DFT results

## ZnCo2ScGe2 (P-3m1), (11-20) facet, d_slab = 7.9 Å
r2SCAN-L results
remark: doubtful: it includes the strain energy of another functional's geometry
surface energy: 1.52 J/m2

## thortveitite-type In2Si2O7
HSE06 results
calculated widest gap near the Fermi level: 4.740 eV
calculated gap between filled and empty levels: 4.740 eV

## ordered Hg0.2Zn0.8S0.4Te0.6 (Cm)
r²SCAN results
formation energy: -0.58 eV/atom

## PtSe2, sheet
optPBE-vdW results
ionization energy: 5.87 eV

## ordered BaNiSi1.5Ge0.5 (Pm)
PBEsol results
density: 5.729 g/cm³
mean distance to the nearest neighbour: 2.593 Å
mean distance from Ge to its 3 nearest neighbours: 2.534 Å
mean distance from Si to its 3 nearest neighbours: 2.426 Å

## RhIrMo2 (Pmm2), neutral Mo vacancy (site 2 of 2), 32-atom simulation cell, with respect to the elemental phases
r2SCAN+SOC results
formation energy: 2.97 eV

## CrAl (Imma), (110) surface, 3.7 Å film
PBEsol+DMFT results
largest lasting moment of a d shell in the paramagnet: 0.497 μB
largest instantaneous moment of a d shell: 2.105 μB
mass enhancement of the quasiparticles: 1.410

## AuRbS2O8 (P-1), neutral native Au interstitial, 36-atom supercell
PBEsol results
net spin moment of the cell: 1 μB
largest spin moment on one atom: 0.437 μB